At the DFT (r2SCAN) level, ZrNb3O6 (space group No. 148) shows a harmonic mean of the directional hole effective masses of 2.693 m_e.